DFT results

According to r²SCAN+rVV10, N substituting for Se in free-standing monolayer GaSe has a most stable charge with Fermi level in mid gap of -1 e.

According to HSE06-D3(BJ)//r²SCAN+rVV10, MoF6 adsorbed on Cu2O(100) with 5.6 bridging OH per 100 Å² (model for the native oxide on copper) (supercell area of 1.43 nm²) (remark: not checked against measurements; a structure isn't fully relaxed; an electron probably moves on adsorption; its electronic state is in doubt; the adsorbed molecule is an ion) has a molecular adsorption energy (negative if bound) of -1.41 eV.

According to HSE06, orthorhombic Sc3Ni4Si4 (space group Immm) (r2SCAN-relaxed structure, a < b < c) has a ballistic conductance per area (across the (001) plane) of 0.259 ×10¹⁵ S/m², a ballistic conductance per area (across the (100) plane) of 0.343 ×10¹⁵ S/m², a ballistic conductance per area (across the (010) plane) of 0.221 ×10¹⁵ S/m², a ballistic conductance per area (across the (110) plane) of 0.319 ×10¹⁵ S/m², a ballistic conductance per area (across the (101) plane) of 0.335 ×10¹⁵ S/m² and a ballistic conductance per area (across the (011) plane) of 0.230 ×10¹⁵ S/m².

At the ωB97M-V/SMD//B3LYP-D4 level, the oxidation of the Ge-H bond in the SiGe cluster model Ge(SiH3)2(OH)-H by aqueous peracetic acid (concerted oxidation with 3 additional explicit waters, etchant concentration 1 mol L⁻¹) (remark: this method missed its lab check) shows an electronic energy of the reactant complex relative to the separated reactants of -38.7 kJ/mol and an electronic energy of the product complex relative to the separated reactants of -425.8 kJ/mol.

At the r2SCAN level, H in an interstitial position neighboring B at the Si position in alpha-quartz silicon(IV) oxide (space group P3221) (charge 0, C1 symmetry, local vibrational mode: the 3rd highest of 7) shows a share of the mode's kinetic energy (on the defect's B) of 0.50, a share of the mode's kinetic energy (on an O 1.37 Å from the defect's B, the higher in share of 2 such) of 0.15, a share of the mode's kinetic energy (on an O 1.38 Å from the defect's B) of 0.13, a share of the mode's kinetic energy (on an O 1.37 Å from the defect's B, the lower in share of 2 such) of 0.07 and an angle of the motion from the c axis (for the defect's B) of 66 degrees.

At the PBE0-D3(BJ)/SMD//B3LYP-D4 with no outer waters level, Hf(OH)4(H2O)2 + C2H6O2 = Hf(C2H5O2)(OH)3(H2O) + 2 H2O (aqueous) (ligand, in any protonation state: ethylene glycol) (remark: not checked against measurements, and ωB97M-V/SMD's mean absolute error on binding constants is 8.1 log units) shows a log10 of the equilibrium constant at 25 °C of 1.4.

According to r²SCAN+rVV10, wurtzite Al0.75Sc0.25N containing 8.33 at.% lanthanum relative to total cations (+2% biaxially strained (0001) film, disorder represented by a single Al32Sc12La4N48 SQS, concerted polarization flip through the flat-layered hexagonal structure) (remark: not checked against measurements) has a switching barrier of 227.4 meV per formula unit, an energy of the reversed state relative to the start, with the dopants left in place of 25.0 meV per formula unit and a spontaneous polarization (half the charge switched along c) of 99.1 μC/cm².

According to r2SCAN, an O atom (bonded to 1 In, 1 Ga and 2 Zn; 2.57 Å from the defect) at interstitial H (charge -1; as H on metal; nearest metals Zn at 1.7 Å, In at 1.8 Å, Ga at 3.0 Å, Zn at 3.0 Å and Ga at 3.5 Å) in amorphous InGaZnO4 (cooled at 270 K/ps) (remark: such values missed their lab check; a learned potential made the glass; usually not the lowest form at this charge) has a quadrupole coupling C_Q of ¹⁷O of -3.10 MHz and a field-gradient asymmetry η of 0.21.

According to r²SCAN + T-matrix, Hf at the Ge position in zinc-blende GeSi (ordered cell, q = 0, Hf relaxed off-site) (remark: not checked against measurements; the real, disordered material conducts heat much less well) has a resonant phonon-scattering frequency of 1.3 THz.

According to r2SCAN, the antiphase boundary on (110) in CoAl (space group Pm-3m) (with a shift of 1/2[1-11], after sliding sideways from the ideal structure, under 3% tensile strain along the plane's normal, counting the work against that constant stress) (remark: this method missed its lab check) has a fault energy of 1048 mJ/m².

At the HSE06 level, an O vacancy with added H and F near the interface of amorphous HfO2 on amorphous InGaZn4O7 (0.2 Å into the amorphous HfO2 from interface 1) (remark: one site in one model; the defect moves or rebonds away from this site; a lower structure may be missing; includes a wider rearrangement of the stack; not checked against measurements) shows a passivation reaction energy (negative if exothermic) exchanging atoms with H2 molecules and F2 molecules (Fermi level at mid-gap of amorphous InGaZn4O7) of -4.02 eV and a passivation reaction energy (negative if exothermic) from HF (Fermi level at mid-gap of amorphous InGaZn4O7) of -1.12 eV.

According to harmonic transition-state theory on rev-vdW-DF2, the reaction (CH3)3CN* + O* → CH3C(CH2)(CH3)N* + OH* on the Mo(111) surface (remark: this method missed its lab check on barriers) has a log10 of the forward rate constant in s⁻¹ (200 °C, per site at unit coverages) of 3.0, a log10 of the forward rate constant in s⁻¹ (300 °C, per site at unit coverages) of 4.6, a log10 of the forward rate constant in s⁻¹ (400 °C, per site at unit coverages) of 5.8 and a log10 of the backward rate constant in s⁻¹ (300 °C, per site at unit coverages) of 8.0.

At the r2SCAN level, phi-AgIn2 (space group I4/mcm) (remark: not checked against measurements) shows a squared Drude plasma energy (along a) of 68.4 eV² and a squared Drude plasma energy (along c) of 64.5 eV².

At the HSE06 level, the nitrogen-decorated oxygen vacancy close to the a-Al2O3/bixbyite-In2O3(001) interface (in bixbyite In2O3, 2.4 Å from interface 1) (remark: one site in one model; this method missed its lab check) shows a transition level above valence band of bixbyite In2O3 (+3/0) of 1.57 eV and a transition level above valence band of bixbyite In2O3 (0/-1) of 1.86 eV.

According to LAK + Boltzmann transport with a constant relaxation time, hexagonal InTaS2 (space group P-6m2) (r2SCAN lattice parameters and atomic positions) (remark: the same calculation in r2SCAN missed its lab check on Hall coefficients for a constant mean free path; a component's sign depends on the scattering that is assumed; so anisotropic that a polycrystal's value can lie far from the mean) has an ordinary weak-field Hall coefficient at 295 K (negative if electron-like) (field along a) of 2.96 ×10⁻¹⁰ m³/C, an ordinary weak-field Hall coefficient at 295 K (negative if electron-like) (field along c) of 0.290 ×10⁻¹⁰ m³/C and an ordinary weak-field Hall coefficient at 295 K (negative if electron-like) (averaged over directions) of 2.07 ×10⁻¹⁰ m³/C.

According to harmonic transition-state theory on rev-vdW-DF2, the reaction Ni(CH2CHCH2)(Cp)* → Ni(cyclo[CCHCHCHCH])(CH2CHCH2)* + H* on Al/Ni-terminated NiAl(110) precovered with 12.8 Al per nm² (A = 0.94 nm²) (remark: this method missed its lab check on clean surfaces' barriers) has a log10 of the forward rate constant in s⁻¹ (200 °C) of 2.5, a log10 of the forward rate constant in s⁻¹ (300 °C) of 4.3, a log10 of the forward rate constant in s⁻¹ (400 °C) of 5.6 and a log10 of the reaction probability per collision from the gas (300 °C) of -6.6.